r2SCAN on HSE06 geometries predicts that Li on Al's site next to a vacancy of N in wurtzite AlN in P63mc (charge +2, spin 1/2, about Cs symmetry, nucleus: N with 3 Al at 1.82 to 1.85 Å and 1 Li at 1.86 Å, 3.31 Å from the atom with the most spin, mean of 2 alike) (remark: in a test radical the isotropic part was over 25% off the all-electron value) has a ¹⁴N isotropic hyperfine coupling constant of 5.64 MHz and a ¹⁴N anisotropic hyperfine constant b (A∥ = a + 2b) of 3.77 MHz.
r2SCAN on HSE06 geometries gives N on O's site next to Sn on In's site in bixbyite In2O3 in Ia-3 (charge +1, spin 1/2, on the In site with 6 O at a mean 2.18 Å, about C1 symmetry, nucleus: N with 1 Sn at 2.12 Å and 3 In at 2.17 to 2.51 Å, part of the defect and with the most spin) (remark: in a test radical the isotropic part was over 25% off the all-electron value) a ¹⁴N isotropic hyperfine coupling constant of 50.1 MHz and a ¹⁴N anisotropic hyperfine constant b (A∥ = a + 2b) of 36.2 MHz.
HSE06 predicts that a nitrogen-on-boron antisite complexed with a magnesium-for-boron substitution in h-BN (at the measured lattice, charge +2, spin 1/2, about C1 symmetry, nucleus: N with 3 N at 1.27 to 1.36 Å, part of the defect, 4.04 Å from the atom with the most spin) has a ¹⁴N isotropic hyperfine coupling constant of -0.37 MHz, a ¹⁴N anisotropic hyperfine constant b (A∥ = a + 2b) of -0.41 MHz, a ¹⁴N quadrupole coupling constant e²qQ/h of 0.91 MHz, an asymmetry parameter of the electric-field-gradient (EFG) tensor of 0.28, an integrated spin magnetization in the atom's Voronoi volume of -0.004 electrons and a p-orbital spin population in the atom's PAW sphere of -0.003 electrons.
r2SCAN on HSE06 geometries gives a nitrogen-for-oxygen substitution complexed with a fluorine-for-oxygen substitution in theta-Al2O3 (charge -1, spin 1/2, on the O site with 3 Al at a mean 1.83 Å and the O site with 4 Al at a mean 1.93 Å, about C1 symmetry, nucleus: N with 4 Al at 1.81 to 1.91 Å, part of the defect, 4.23 Å from the atom with the most spin) (remark: this charge is never the stable one; in a test radical the isotropic part was over 25% off the all-electron value) a ¹⁴N isotropic hyperfine coupling constant of 2.42 MHz and a ¹⁴N anisotropic hyperfine constant b (A∥ = a + 2b) of 0.12 MHz.
DD-PBE0 on HSE06 geometries gives a nitrogen-for-oxygen substitution complexed with a nitrogen-for-oxygen substitution in hexagonal La2O3 in P-3m1, #164 (charge +3, spin 1/2, on the O site with 4 La at a mean 2.39 Å and the O site with 4 La at a mean 2.39 Å, about Ci symmetry, nucleus: N with 1 N at 1.18 Å and 4 La at 2.58 to 2.99 Å, part of the defect and with the most spin, mean of 2 alike) a ¹⁴N isotropic hyperfine coupling constant of 5.78 MHz, a ¹⁴N anisotropic hyperfine constant b (A∥ = a + 2b) of 22.5 MHz, a ¹⁴N quadrupole coupling constant e²qQ/h of 5.00 MHz and an integrated spin magnetization in the atom's Voronoi volume of 0.413 electrons.
r2SCAN on HSE06 geometries gives an iridium-for-silicon substitution in β-Si3N4 in P63/m, #176 (charge 0, spin 1/2, about Cs symmetry, nucleus: N with 2 Si at 1.73 Å and 1 Ir at 2.03 Å, 2.03 Å from the atom with the most spin) (remark: in a test radical the isotropic part was over 25% off the all-electron value) a ¹⁴N isotropic hyperfine coupling constant of 1.70 MHz and a ¹⁴N anisotropic hyperfine constant b (A∥ = a + 2b) of 2.90 MHz.
DD-PBE0 on HSE06 geometries gives a tungsten-for-gallium substitution in alpha-GaN (charge +2, spin 1/2, about Cs symmetry, nucleus: N with 1 W at 1.93 Å and 3 Ga at 2.01 to 2.03 Å, 1.93 Å from the atom with the most spin) a ¹⁴N isotropic hyperfine coupling constant of -2.66 MHz, a ¹⁴N anisotropic hyperfine constant b (A∥ = a + 2b) of 2.26 MHz, a ¹⁴N quadrupole coupling constant e²qQ/h of 0.70 MHz and an integrated spin magnetization in the atom's Voronoi volume of 0.047 electrons.
HSE06 predicts that a nitrogen-for-oxygen substitution complexed with an arsenic-for-germanium substitution in rutile GeO2 (charge +1, spin 1/2, about Cs symmetry, nucleus: N with 1 As at 1.88 Å and 2 Ge at 1.93 to 1.97 Å, part of the defect and with the most spin) has a ¹⁴N isotropic hyperfine coupling constant of 35.3 MHz, a ¹⁴N anisotropic hyperfine constant b (A∥ = a + 2b) of 42.5 MHz, a ¹⁴N quadrupole coupling constant e²qQ/h of 3.30 MHz, an asymmetry parameter of the electric-field-gradient (EFG) tensor of 0.75, an integrated spin magnetization in the atom's Voronoi volume of 0.892 electrons and a PAW-sphere s spin population of the atom of 0.024 electrons.
PBEsol on HSE06 geometries predicts that a nitrogen interstitial defect complexed with a substitutional bismuth impurity in diamond cubic Si in Fd-3m, #227 (charge +1, spin 1/2, about Cs symmetry, nucleus: N with 3 Si at 1.73 to 1.76 Å, part of the defect, 1.73 Å from the atom with the most spin) (remark: sensitive to the k-mesh; rough, as it's sensitive to the k-mesh) has a ¹⁴N isotropic hyperfine coupling constant of 5.28 MHz and a ¹⁴N anisotropic hyperfine constant b (A∥ = a + 2b) of 0.71 MHz.
PBEsol on HSE06 geometries gives N on O's site next to Si on Hf's site in HfSiO4 in I41/amd (charge -2, spin 1/2, about C1 symmetry, nucleus: N with 2 Si at 1.65 to 1.68 Å and 1 Hf at 2.15 Å, part of the defect, 1.68 Å from the atom with the most spin) a ¹⁴N isotropic hyperfine coupling constant of 22.3 MHz, a ¹⁴N anisotropic hyperfine constant b (A∥ = a + 2b) of 3.47 MHz and an integrated spin magnetization in the atom's Voronoi volume of 0.066 electrons.
PBEsol on HSE06 geometries gives a manganese-for-silicon substitution in Si2N2O in Cmc21, #36 (charge +1, spin 1, about C1 symmetry, nucleus: N with 1 Mn at 1.76 Å and 2 Si at 1.76 Å, 1.76 Å from the atom with the most spin, the lower in isotropic coupling's size of 2 such) a ¹⁴N isotropic hyperfine coupling constant of -2.10 MHz, a ¹⁴N anisotropic hyperfine constant b (A∥ = a + 2b) of -1.91 MHz and an integrated spin magnetization in the atom's Voronoi volume of 0.099 electrons.